DFT results

GaMg₃ [#221] by r2SCAN meta-GGA → imaginary dielectric function ε_2 (interband only) at 0.5 eV 52, imaginary dielectric function ε_2 (interband only) at 0.75 eV 30, imaginary dielectric function ε_2 (interband only) at 1 eV 38, imaginary dielectric function ε_2 (interband only) at 1.25 eV 39, imaginary dielectric function ε_2 (interband only) at 1.5 eV 39, imaginary dielectric function ε_2 (interband only) at 2 eV 18